Simulation summary

ωB97M-V/SMD//B3LYP-D4 gives the first intermediate on the reaction profile for Ti-O bond breaking in water with HCl as the etchant (TiO₂ represented by the TiF₃-OTi(OH)₃ cluster) (3 further explicit waters, etchant at 1 mol/L, its parts already together, a path on which the metal first binds the new group; at this point: with the bond whole and a new group other than water on the metal) a Ti-Cl Wiberg bond order (new bond) of 0.49.